Simulation summary

At the HSE06+rVV10 on r2SCAN+rVV10 geometries level, Nb single atom + V_Te(top) in free-standing 1H-MoTe2 monolayer (remark: not checked against measurements; the top is a crossing of two electronic states; assumes that the spin changes freely; leaving the opening costs more) shows a barrier to pass through the sheet from its deepest site of 3.58 eV.